rhombohedral SrBi2S4 in No. 166 | rVV10 | lowest optical phonon at the zone centre (negative if imaginary): 29.44 cm⁻¹